{"compound": "bare tetragonal W2N(001), of the β-Mo2N type", "system": "etch step HBr(g) → Br (on 2 W) + H (on 1 W) (HBr splitting its H-Br bond, starting over W and N), surface area of 1.46 nm² per cell", "method": "rev-vdW-DF2//r²SCAN+rVV10", "remark": "not checked against measurements; its electronic state is in doubt; the surface is metastable, as it has a lower form", "ΔE_rxn (separated reactants → product) [eV]": -2.73}
{"compound": "amorphous oxide of In and Ga in the atomic ratio 3:1", "system": "O atom (bonded to 2 In and 1 Ga at 1.81 to 2.13 Å), melt-quench model no. 5, without defects", "method": "r²SCAN with semicore states", "remark": "such values missed their lab check; a learned potential made the glass", "C_Q (e²qQ/h) of ¹⁷O [MHz]": 5.16}
{"compound": "amorphous Si44O66 (SiOₓ, x = 1.5)", "system": "reaction Si-Si + HCl → Si-Cl + H-Si of one molecule with one Si-Si bond, scission of a representative 2.31 Å Si–Si bond, attacked end attached to 1 O and 3 Si, leaving end to 3 O and 1 Si at 105°, 111° and 116° relative to the scissile bond", "method": "r²SCAN+rVV10", "remark": "the glass is a bond-switching model", "ΔE_ZPE (free gas + empty glass → pre-reactive complex) [eV]": 0.06, "zero-point energy correction to the reaction energy (relative to the free gas and the empty glass) [eV]": 0.10}
{"compound": "Ni(PF3)4(ads) → Ni(PF3)3(ads) + PF3(ads) on mixed-terminated (Al/Ni) NiAl(110)", "method": "harmonic transition-state theory on rev-vdW-DF2", "remark": "this method missed its lab check on barriers", "common logarithm of the reaction probability per molecule striking the surface from the gas at 300 °C": -11.0}
{"compound": "amorphous oxide of In and Ga in the atomic ratio 2:1", "system": "O atom (neighbours Ga at 1.85 Å (which has 4 O), In at 2.19 Å (5 O), In at 2.20 Å (6 O), In at 2.39 Å (6 O); 2.52 Å from the defect) at an O vacancy (charge +2; the missing O was bonded to 3 In; nearest metals In at 1.8 Å, In at 2.1 Å, In at 2.5 Å, In at 3.3 Å and Ga at 3.3 Å), 1 eV broadening, energies calibrated against the measured ZnO peak", "method": "LAK with a full core hole on r²SCAN geometries", "remark": "such values missed their lab check; a learned potential made the glass; includes a lasting rearrangement of the glass", "oxygen K-edge photoabsorption onset (defined by σ reaching 0.25 Mb) [eV]": 531.99, "O K-edge XAS intensity-weighted average energy (IWAE, 528–548 eV) [eV]": 538.48, "O K-edge NEXAFS peak position (1st of 4) [eV]": 533.3, "hν at the 2nd of 4 O K-edge absorption maxima [eV]": 538.5, "position of the 3rd of 4 oxygen K-edge X-ray absorption peaks [eV]": 541.5, "E_peak (O K-edge XAS, peak 4 of 4) [eV]": 546.9}
{"compound": "α-AlF3(01-12) at its fivefold site", "system": "ligand transfer F* + HI → I* + HF, which hands I to a top Al atom (originally bonded to 5 F), 1.92 nm² cell", "method": "r²SCAN+rVV10", "remark": "this method missed its lab check on barriers; a lower path may exist; no saddle was found", "forward activation barrier starting from the adsorbed reactant [eV]": 1.38}
{"compound": "atomic Si adsorbate/Pt(111) system", "method": "r²SCAN+rVV10//rev-vdW-DF2", "remark": "the same calculation in rev-vdW-DF2 missed its lab check", "ΔEf [SiH4(g)/H2(g) reference] [eV]": -1.94}
{"compound": "wet-chemical oxidation of silicon by an aqueous HCl/H2O2 mixture as modeled at the Si-Si bond of the SiH(SiH3)(OH)-SiH3 cluster", "system": "3 more explicit waters, c(etchant) = 1 mol/L, etchant preassembled, oxidation in multiple steps", "method": "r²SCAN-D4/SMD//B3LYP-D4", "remark": "this method missed its lab check; the change with temperature is unreliable", "decadic logarithm of the Eyring–Polanyi rate per bond in s⁻¹ at 80 °C with the pre-formed etchant complex at 1 mol dm⁻³": 0.5}
{"compound": "amorphous Ga-Zn oxide (Ga:Zn = 5:1)", "system": "Ga atom (neighbours O at 1.77, 1.85, 1.89 and 1.94 Å; nearest metal Ga at 2.79 Å; 2.57 Å from the defect) at an O vacancy (charge +2; the missing O was bonded to 3 Ga; nearest metals Ga at 1.6 Å, Ga at 2.2 Å, Ga at 2.6 Å, Ga at 3.3 Å and Ga at 3.4 Å)", "method": "r2SCAN", "remark": "not checked against measurements; a learned potential made the glass; includes a lasting rearrangement of the glass; without the cell's charged background, about 0.2 eV higher per unit of positive charge; with the core hole its sign may differ", "initial-state ΔBE(Ga 1s) vs. the Ga mean in the defect-free film [eV]": 0.33, "initial-state ΔBE(Ga 1s) vs. the same atom without the defect [eV]": -0.33}
{"compound": "single Mn adatom at a type-A step edge (square microfacet) of Hf(0001)", "method": "PBEsol", "remark": "functionals disagree on its spin", "d(Hf)_min at the bottom of the step [Å]": 2.41, "Hirshfeld local magnetic moment magnitude at the bottom of the step [μ_B]": 0.00}
{"compound": "Cl-covered 4H-SiC(11-20) (bare starting surface, 1.9 Cl nm⁻²)", "system": "surface area of 1.07 nm² per cell", "method": "r²SCAN+rVV10", "average Bader charge, before surface modification, on surface Si atoms that receive 1 added Cl [e]": 2.76, "mean net atomic charge (Bader) after modification, surface Si with 1 added Cl neighbors [e]": 2.95, "average backbond length to C before the modification for surface Si bound to 1 of the added Cl (intact backbonds only) [Å]": 1.796, "mean Si–C back-bond length after modification, intact back bonds of surface Si bonded to 1 added Cl [Å]": 1.854}
{"compound": "Si(100)-(2×1) with a monolayer of hydrogen (one H on every dimerized Si)", "system": "reaction Si-H* + Pt(acac)2 → Si-Pt(acac)* + Hacac (ligand exchange on a hydrogen-ended surface), in-plane supercell area of 1.18 nm²", "method": "r²SCAN+rVV10", "remark": "its k-points omit Γ, so the gap may be too wide", "vacuum-aligned highest occupied eigenvalue of the initial slab [eV]": -5.26, "E_LUMO of the slab vs. vacuum (before the step) [eV]": -3.56, "position of the slab's highest filled level on the vacuum scale following the reaction and release of any volatile product [eV]": -4.45, "slab LUMO energy relative to vacuum after the reaction step (any gaseous product removed) [eV]": -2.94}
{"compound": "zircon-type hafnium silicate", "system": "pair made of a vacant O site and substitutional F on the O site, charge -2, spin 1/2, about Cs symmetry, nucleus: Hf with 7 O at 2.20 to 2.72 Å and 1 Si at 2.51 Å, with the most spin", "method": "r²SCAN on HSE06 geometries", "spin-up minus spin-down electron count in the atom's Voronoi cell [electrons]": 0.423}
{"compound": "bare (111)-oriented gold surface", "system": "Cl atom (bonded to 3 Au of the surface) of the adsorbed product of the step TiCl4 → TiCl3* + Cl*, θ = 0.86 nm⁻²", "method": "r²SCAN ΔSCF on r²SCAN+rVV10 geometries", "remark": "not checked against measurements; the real surface's full reconstruction is left out; the product may have lower forms", "Cl 2p3/2 binding energy shift relative to Cl bonded to Ti in gas-phase TiCl4 (work function of the adsorbate-free surface added) [eV]": -3.43, "Cl 2p3/2 BE shift, initial-state part (adsorbate-free surface WF added, reference: Cl bonded to Ti in gas-phase TiCl4) [eV]": -0.39, "electronic relaxation part of the work-function-corrected chlorine 2p3/2 XPS shift vs. Cl attached to Ti in TiCl4 vapour (Φ of the adsorbate-free surface added) [eV]": -3.04}
{"compound": "In2O3 with an amorphous structure", "system": "O atom (bonded to 3 In; 2.20 Å from the defect) at interstitial H (charge -1; as a hydroxyl; nearest metals In at 2.7 Å, In at 2.8 Å, In at 2.9 Å, In at 3.2 Å and In at 3.7 Å)", "method": "r2SCAN", "remark": "such values missed their lab check; a learned potential made the glass; metals trap two of the electrons, and in HSE06 such forms are almost never as stable as charge +1", "C_Q (e²qQ/h) of ¹⁷O [MHz]": 4.64, "quadrupolar asymmetry": 0.67}
{"compound": "gas-phase protolysis MoH2Cp2 + HN(CH3)2 → MoH(N(CH3)2)Cp2 + H2", "method": "ωB97X-D3(BJ)", "entropy of activation at 298 K with respect to the free reactants (singlet channel, 1 bar standard state) [J/(mol K)]": -178.3, "ZPE correction to the singlet barrier height measured from the isolated reactants [kJ/mol]": -3.4}
{"compound": "a-In–Ga–Zn–O with cation ratio In:Ga:Zn = 2:3:1", "system": "O atom (bonded to 1 In and 2 Ga; 3.93 Å from the defect) at an O vacancy with one H 6.0 Å away (charge -1; as H on metal; the missing O was bonded to 1 In and 2 Ga; the metals nearest to the vacant site are In at 2.0 Å, Zn at 2.3 Å, Ga at 2.5 Å, Ga at 3.0 Å and In at 3.1 Å)", "method": "r2SCAN", "remark": "such values missed their lab check; a learned potential made the glass; it may ionize in a larger cell; metals trap two of the electrons, and in HSE06 such forms are almost never as stable as charge +1", "C_Q (e²qQ/h) of ¹⁷O [MHz]": 5.30, "quadrupolar asymmetry": 0.14}
{"compound": "the aqueous cleavage of the Ge-O bond of Ge(OH)3-OSiH3 (a cluster model of SiGe's oxide) by OH⁻", "system": "1 further explicit water, etchant at 1 mol/L, associative path", "method": "ωB97M-V/SMD//B3LYP-D4", "remark": "this method missed its lab check; with so few waters the barrier may be far off", "Gibbs free energy barrier at 25 °C (largest rise from the reactants or any preceding minimum) [kJ/mol]": 32.8, "log10 of the reaction rate per bond in 1/s from the Eyring equation at 25 °C with 1 M etchant": 7.0}
{"compound": "two MoSSe layers sliding from AbA BcB to AbA CaC stacking, the top one Se-Mo-S and the bottom one S-Mo-Se from below", "system": "under +4% biaxial strain, stacking listed bottom to top, anions in uppercase", "method": "r²SCAN+rVV10", "remark": "not checked against measurements", "EDW (shear wall, FK model) [eV/nm]": 0.801, "tensile domain wall energy γDW from the Frenkel-Kontorova model [eV/nm]": 1.307, "tensile domain wall thickness in the FK model [nm]": 5.97}
{"compound": "aqueous cleavage of the Ge-O bond of Ge(GeH3)3-OH (a cluster model of germanium) by acid hydrolysis with H3O⁺", "system": "1 M etchant, 3 more waters treated explicitly, associative channel", "method": "ωB97M-V/C-PCM//B3LYP-D4", "remark": "this method missed its lab check; the vibrations don't confirm a saddle", "Gibbs free energy of TS2 (Ge–O bond cleavage with H transfer) relative to the separated reactants at 25 °C [kJ/mol]": 36.5}
{"compound": "(1,5-cyclooctadiene)(ethylcyclopentadienyl)iridium adsorbed on bare Ir(111)", "system": "molecular adsorbate, areal density 0.63 nm⁻²", "method": "vdW-DF2", "remark": "the same calculation in r2SCAN+rVV10 missed its lab check; partly dissociated, with a bond stretched by over 18%", "adsorption energy, defined as E(adsorbate/surface) − E(surface) − E(free adsorbate) [eV]": -0.88}
{"compound": "MoO2I2(ads) → MoOI2(ads) + O(ads) on Mo(321) at a NH precoverage of 12.6 nm⁻²", "system": "in-plane cell area 1.11 nm²", "method": "harmonic transition-state theory on RPBE//rev-vdW-DF2", "remark": "the barrier may be too high, as the path starts above the reactants' lowest state; the layer rearranges into a higher form than its reference, and a lower one may exist; may be too fast, as any rise to the separated fragments isn't counted", "base-10 logarithm of the reaction probability per incident gas molecule at 300 °C, if not blocked by the layer": 0.0}
{"compound": "ruthenium aluminide", "space_group": "Pm-3m", "system": "kink in the step along [1-11] on the (110) surface, no reconstruction, vicinal (10 7 -2) cell with kinks every 12.0 Å along the step and 8.9 Å terraces, kink missing 0.5 Al atoms compared with bulk plus terraces, mean over Ru with coordination number 10 at a 3.09 Å cutoff", "method": "PBEsol", "displacement Δz from the ideal bulk site along the outward normal of the vicinal surface [Å]": -0.03, "mean signed deviation of bond lengths from their bulk values [%]": -0.4, "occupied d-band center relative to the Fermi level [eV]": -1.87}
{"compound": "Br-covered Ru(10-10) at a coverage of 8.7 Br atoms/nm², starting from the clean surface", "system": "reaction 1/2 Br2(g) → Br(surface), surface area of 0.92 nm² per cell", "method": "RPBE//r²SCAN+rVV10", "remark": "r2SCAN+rVV10 missed its lab check; r2SCAN+rVV10's magnetism here may be an artefact", "mean energy of reaction for building up this coverage from zero [eV]": -1.52, "coverage-averaged reaction energy, 6.5 nm⁻² → this coverage [eV]": -0.85}